Computed values

compound	symmetry	case	functional	ionization potential (IP) [eV]
NaCuO2	C2/m	(100) surface, 5.7 Å film	PBE+U	5.88